DFT results

When a neutral Vac_Ca center in CaLaPdCu (No. 216) (32-atom supercell) is calculated with PBEsol, the mean density of states in a window of roughly ±0.4 eV centred on EF is 0.650 states/eV per atom.
We ran rev-vdW-DF2 on a Sr_Ba center in Ba2Mg6In (No. 12) (substitution level 1/8) and found that its mean density of states in a window of roughly ±0.4 eV centred on EF is 0.633 states/eV per atom.
We ran MS-B86bl on an Al_Ir center in tetragonal VIr (substitution level 1/16) and found that its mean density of states in a window of roughly ±0.4 eV centred on EF is 0.900 states/eV per atom.
We ran PBEsol on MnIr3 (No. 194) (remark: not the ground state) and found that its mean density of states in a window of roughly ±0.4 eV centred on EF is 1.026 states/eV per atom, its spin polarization around the Fermi energy is 39.48 %, its Hill-averaged shear modulus GH is 165.7 GPa, its isotropic Young's modulus in the Voigt–Reuss–Hill (VRH) scheme is 423.7 GPa, its C11 is 584.0 GPa and its C12 is 174.8 GPa.
We ran optB86b-vdW on Hf2CoNiSi2Ge2 (No. 6) and found that its mean density of states in a window of roughly ±0.4 eV centred on EF is 0.423 states/eV per atom.
When an In_Sn center in RuSn2 (No. 140) (substitution level 1/16) is calculated with PBEsol, the mean density of states in a window of roughly ±0.4 eV centred on EF is 0.685 states/eV per atom.
When Pd5HgSe (No. 123) is calculated with optPBE-vdW, the mean density of states in a window of roughly ±0.4 eV centred on EF is 0.390 states/eV per atom.
When a neutral Vac_Au center (next to 10 Au and 2 Pt) in PtAu7 (No. 225) (32-atom supercell) is calculated with GAM, the mean density of states in a window of roughly ±0.4 eV centred on EF is 0.275 states/eV per atom.